Simulation summary

alpha-silver gallium oxide in R-3m, No. 166, +1% uniaxial strain along [11-20] by GW (G0W0 from HSE06) → computed band gap 2.41 eV; vs observed: unstrained AgGaO2 (α, R-3m): band gap = 2.4 eV